When Ga7Ir3 [Im-3m, #229] is calculated with DFT-r2SCAN, the second-order elastic constant C11 is 208 GPa, the second-order elastic constant C12 is 95.3 GPa and the second-order elastic constant C44 is 37.7 GPa.

When RuCo2W [P4/mmm, #123] is calculated with DFT-r2SCAN, the second-order elastic constant C11 is 360 GPa, the second-order elastic constant C12 is 191 GPa, the second-order elastic constant C13 is 170 GPa, the second-order elastic constant C33 is 420 GPa, the second-order elastic constant C44 is 208 GPa and the second-order elastic constant C66 is 178 GPa.

We ran DFT-r2SCAN on K4Li2TiGe4O13 [P4nc] and found that its second-order elastic constant C11 is 102 GPa, its second-order elastic constant C12 is 25.4 GPa, its second-order elastic constant C13 is 29.1 GPa, its second-order elastic constant C33 is 85.0 GPa, its second-order elastic constant C44 is 30.4 GPa and its second-order elastic constant C66 is 27.8 GPa.

When V2MgO2F8 [C2/m, #12] is calculated with r²SCAN+rVV10, the second-order elastic constant C46 is 3.6 GPa.

When NbY3O7 [P-1, #2] is calculated with DFT-r2SCAN, the second-order elastic constant C24 is 5.0 GPa, the second-order elastic constant C25 is -1.1 GPa, the second-order elastic constant C26 is 21.6 GPa, the second-order elastic constant C34 is 21.2 GPa, the second-order elastic constant C35 is -17.0 GPa and the second-order elastic constant C36 is 11.5 GPa.

When C10H9CuN3O6PV [P-1, #2] is calculated with r²SCAN+rVV10, the second-order elastic constant C24 is 2.7 GPa, the second-order elastic constant C25 is 1.5 GPa, the second-order elastic constant C26 is 6.5 GPa, the second-order elastic constant C34 is -1.9 GPa, the second-order elastic constant C35 is 6.7 GPa and the second-order elastic constant C36 is 2.1 GPa.

When CoFeZr4P2 [Pm, #6] is calculated with DFT-r2SCAN, the second-order elastic constant C46 is 8.8 GPa.

When ZrCu2Sr2Se5 [C2/m, #12] is calculated with DFT-r2SCAN, the second-order elastic constant C46 is 6.4 GPa.

We ran DFT-r2SCAN on Y2FeNiAl4 [Amm2] and found that its second-order elastic constant C11 is 156 GPa, its second-order elastic constant C12 is 86.5 GPa, its second-order elastic constant C13 is 43.4 GPa, its second-order elastic constant C22 is 157 GPa, its second-order elastic constant C23 is 58.7 GPa and its second-order elastic constant C33 is 133 GPa.

When HfCuAuIn [F-43m] is calculated with DFT-r2SCAN, the second-order elastic constant C11 is 159 GPa, the second-order elastic constant C12 is 132 GPa and the second-order elastic constant C44 is 64.4 GPa.

We ran r²SCAN+rVV10 on La4GePTe2 [P2/m] and found that its second-order elastic constant C11 is 110 GPa, its second-order elastic constant C12 is 33.3 GPa, its second-order elastic constant C13 is 47.1 GPa, its second-order elastic constant C22 is 111 GPa, its second-order elastic constant C23 is 47.2 GPa and its second-order elastic constant C33 is 96.4 GPa.

We ran DFT-r2SCAN on RbCsCO3 [C2/c, #15] and found that its second-order elastic constant C11 is 72.4 GPa, its second-order elastic constant C12 is 29.5 GPa, its second-order elastic constant C13 is 19.0 GPa, its second-order elastic constant C22 is 71.3 GPa, its second-order elastic constant C23 is 18.1 GPa and its second-order elastic constant C33 is 35.5 GPa.

We ran DFT-r2SCAN on RhBiCa2O6 [P21/c, #14] and found that its second-order elastic constant C46 is -0.2 GPa.

When Sn3GaHf5 [P63/mcm, #193] is calculated with DFT-r2SCAN, the second-order elastic constant C11 is 234 GPa, the second-order elastic constant C12 is 82.6 GPa, the second-order elastic constant C13 is 60.4 GPa, the second-order elastic constant C33 is 244 GPa and the second-order elastic constant C44 is 73.3 GPa.

We ran DFT-r2SCAN on WLa2O6 [P212121, #19] and found that its second-order elastic constant C11 is 191 GPa, its second-order elastic constant C12 is 86.6 GPa, its second-order elastic constant C13 is 98.1 GPa, its second-order elastic constant C22 is 175 GPa, its second-order elastic constant C23 is 81.0 GPa and its second-order elastic constant C33 is 176 GPa.

When ZnFeO3 [P-1] is calculated with r²SCAN+U, the second-order elastic constant C44 is 30.3 GPa, the second-order elastic constant C55 is 44.5 GPa, the second-order elastic constant C66 is 81.2 GPa, the second-order elastic constant C14 is 21.2 GPa, the second-order elastic constant C15 is 19.9 GPa and the second-order elastic constant C16 is 16.3 GPa.

When RhY4TeSe2 [P2/m, #10] is calculated with r²SCAN+rVV10, the second-order elastic constant C11 is 111 GPa, the second-order elastic constant C12 is 44.8 GPa, the second-order elastic constant C13 is 50.9 GPa, the second-order elastic constant C22 is 122 GPa, the second-order elastic constant C23 is 50.9 GPa and the second-order elastic constant C33 is 106 GPa.

When C3H11NO7P2Zn [P-1, #2] is calculated with r²SCAN+rVV10, the second-order elastic constant C44 is 11.0 GPa, the second-order elastic constant C55 is 11.9 GPa, the second-order elastic constant C66 is 14.9 GPa, the second-order elastic constant C14 is 1.4 GPa, the second-order elastic constant C15 is -0.5 GPa and the second-order elastic constant C16 is -10.0 GPa.

We ran DFT-r2SCAN on Cd2SiAs4 [Pnma] and found that its second-order elastic constant C44 is 21.5 GPa, its second-order elastic constant C55 is 22.9 GPa and its second-order elastic constant C66 is 17.6 GPa.

We ran DFT-r2SCAN on Sc5As4Te [Immm, #71] and found that its second-order elastic constant C11 is 164 GPa, its second-order elastic constant C12 is 31.8 GPa, its second-order elastic constant C13 is 66.3 GPa, its second-order elastic constant C22 is 194 GPa, its second-order elastic constant C23 is 31.2 GPa and its second-order elastic constant C33 is 160 GPa.

We ran DFT-r2SCAN on Zn2Pt6Pd [C2/m, #12] and found that its second-order elastic constant C46 is -12.5 GPa.

We ran DFT-r2SCAN on RhCo5 [C2/m, #12] and found that its second-order elastic constant C44 is 151 GPa, its second-order elastic constant C55 is 108 GPa, its second-order elastic constant C66 is 149 GPa, its second-order elastic constant C15 is -54.6 GPa, its second-order elastic constant C25 is -5.4 GPa and its second-order elastic constant C35 is 59.5 GPa.

When Cu2O5S [C2/m, #12] is calculated with DFT-r2SCAN (remark: elastically unstable), the second-order elastic constant C44 is 23.0 GPa, the second-order elastic constant C55 is 44.9 GPa, the second-order elastic constant C66 is 20.8 GPa, the second-order elastic constant C15 is 27.9 GPa, the second-order elastic constant C25 is 28.6 GPa and the second-order elastic constant C35 is 54.8 GPa.

We ran r²SCAN+rVV10 on PdLaSr [Cmcm, #63] and found that its second-order elastic constant C44 is 17.5 GPa, its second-order elastic constant C55 is 13.0 GPa and its second-order elastic constant C66 is 9.0 GPa.